{"compound": "PdCr2Te6", "space_group": "P-31m, #162", "system": "under 2 GPa pressure", "method": "DFT-PBEsol", "average volume per atom [Å³/atom]": 23.4}